Calculated properties

When SrLiAuGeS2Se2 [P1, No. 1] is calculated with AM05 (remark: doubtful: the cell and its end members may not have kept one structure), the energy of mixing from SrLi2GeS2Se2 and SrAu2GeS2Se2 in the C2 structure is 18.78 meV/atom.